Computed values

Compound, Space group, Method, Result
Al2Sn2Se3S, No. 42, DFT-r2SCAN, mean interatomic distance between selenium and its 2 nearest neighbouring atoms 2.414 Å
K4Pt2SeS3, C2, DFT-r2SCAN, mean interatomic distance between selenium and its 2 nearest neighbouring atoms 2.480 Å; mean interatomic distance between sulfur and its 2 nearest neighbouring atoms 2.377 Å
Pd2Sn2Se5S, No. 8, r2SCAN+rVV10, mean interatomic distance between selenium and its 2 nearest neighbouring atoms 2.479 Å; mean interatomic distance between sulfur and its 2 nearest neighbouring atoms 2.416 Å
SrAl2Te2Se2, No. 30, DFT-PBEsol, mean interatomic distance between selenium and its 2 nearest neighbouring atoms 2.419 Å
SiSe2, P21/c, HSE06+D3, mean interatomic distance between selenium and its 2 nearest neighbouring atoms 2.277 Å